{"compound": "Fe₂Sr₂OS₂H₂", "space_group": "I4/mmm, tetragonal", "system": "at the lattice parameters of Sr₂Fe₂OS₂F₂", "method": "HSE06 hybrid DFT", "largest on-site spin moment [μB]": 3.498}
{"compound": "In4BAs3Sb2", "space_group": "Cm", "method": "optB88-vdW", "theoretical band gap Eg [eV]": 0.00}
{"compound": "Cu₂B₂SSe₃", "space_group": "C2, monoclinic", "method": "DFT (PBEsol)", "K0 [GPa]": 108}
{"compound": "Co₆Lu₂YCa₃", "space_group": "Cmmm, orthorhombic", "method": "r2SCAN+rVV10", "mean density of states in a window of roughly ±0.4 eV centred on EF [states/eV per atom]": 0.794}